First-principles data

At the r2SCAN + transition-state theory with r2SCAN vibrations level, hexagonal TaSi2 (P6_222) (at stoichiometry) (remark: this method missed its lab check on diffusion in compounds; a lower path may exist) shows a Arrhenius activation energy at 300 °C of the net-transport (not tracer) diffusivity of Ta (in the basal plane) of 6.44 eV, a log10 of the net-transport (not tracer) diffusivity of Ta in cm²/s at 100 °C (in the basal plane) of -87.1, a log10 of the net-transport (not tracer) diffusivity of Ta in cm²/s at 300 °C (in the basal plane) of -56.7, a log10 of the net-transport (not tracer) diffusivity of Ta in cm²/s at 400 °C (in the basal plane) of -48.3, a prefactor of the net-transport (not tracer) diffusivity of Ta (in the basal plane) of 0.7 cm²/s and an activation volume of the net-transport (not tracer) diffusivity of Ta (in the basal plane) of 1.23 atomic volumes.